At the PBE0@PBE level, the (100) surface of orthorhombic MgSiN2 (Pna21) (13.2 Å film) shows an electron affinity of 1.8 eV.

At the PBE level, a sheet of PtP2SnSe6 (C2) (1 layer) shows an electron affinity of 4.2 eV.